DFT results

[DFT-PBE] IrRu (P-3m1), (0001) surface plane, film 8.6 angstroms in thickness (remark: doubtful: it includes the strain energy of another functional's geometry): surface energy σ = 2.2 J/m2